Calculated properties

A neutral missing Pd atom (site 1 of 2) in Fe1 Hf1 Pd6 (space group No. 194) (32-atom cell, from the pure elements) was studied in PET-OMat-S (machine-learned potential), where its formation energy equals 1.73 eV.

Within r2SCAN-L, a neutral missing Zr atom in Si2 V1 Zr2 (space group No. 127) (30-atom cell, from the pure elements) (remark: doubtful: it includes the strain energy of another functional's geometry) is found to have a formation energy of 4.22 eV.

A neutral Ge-on-Si antisite (next to 2 Ge and 2 Si) in SnGeSi6 (space group Amm2) (64-atom cell, from the pure elements) was studied in PET-OMAD-S (machine-learned potential), where its formation energy equals -0.06 eV.

A neutral Ti-on-Mo antisite in TiMoCN (space group P-3m1) (32-atom cell, from the pure elements) was studied in PET-MAD-S 1.6 (machine-learned potential), where its formation energy equals -1.62 eV.

Within PBEsol, a neutral H interstitial in Sr3PbTe4 (space group Pmmm) (32-atom cell, from the pure elements) is found to have a formation energy of 1.56 eV.

A neutral Te interstitial in Pt1 Se2 Te2 Zr1 (space group No. 164) (24-atom cell, from the pure elements) was studied in r2SCAN-L (remark: doubtful: it includes the strain energy of another functional's geometry), where its formation energy equals 2.86 eV.

A neutral missing Ge atom (site 1 of 2) in Ge6 Ir4 Y1 (space group No. 121) (33-atom cell, from the pure elements) was studied in PET-OMat-S (machine-learned potential), where its formation energy equals 1.09 eV.

A neutral missing Zr atom (site 2 of 3) in C7 Nb1 Zr6 (space group No. 166) (42-atom cell, from the pure elements) was studied in r2SCAN+SOC (remark: doubtful: it includes the strain energy of another functional's geometry), where its formation energy equals 8.31 eV.